Computed values

tetragonal AlAu (space group I4/mcm, No. 140), zinc atom occupying an aluminum lattice site (Zn_Al), substitution level 1/16 by WC (remark: doubtful: it includes the strain energy of another functional's geometry) → substitution energy 0.8 eV
tetragonal Sn₃AlAu₄Sr₂ (space group P-4m2, No. 115) by PBEsol → density of states within about 0.4 eV of the Fermi level 0.390 states/eV per atom
cubic AlPtLi₂ (space group F-43m, No. 216), (110) surface, film thickness 12.7 Å by HSE06 (remark: doubtful: it includes the strain energy of another functional's geometry) → surface energy 1.1 J/m²
hexagonal Zn₃La₄Si₅ (space group P-6m2, No. 187), aluminum atom occupying a zinc lattice site (Al_Zn) (site 2 of 2), substitution level 1/9 by r²SCAN (remark: doubtful) → substitution energy -0.1 eV